Simulation summary

compound	space group	system	method	result
intermetallic Hf2RuIn	No. 123	recoil-free γ-ray resonance absorption by ruthenium-99	r2SCAN	isomer shift against Ru metal (Ru) 0.04 mm/s; quadrupole coupling (Ru) 0.25 mm/s; field gradient Vzz (Ru) 3.23 ×10²¹ V/m²; field gradient's asymmetry (Ru) 0.00
Ba2Ag2NpS5 (barium silver neptunium sulfide)	No. 12	-	r²SCAN+rVV10	nearest neighbours (Ag–S) 2.50 Å; nearest neighbours (Np–S) 2.67 Å; nearest neighbours (Ba–S) 3.11 Å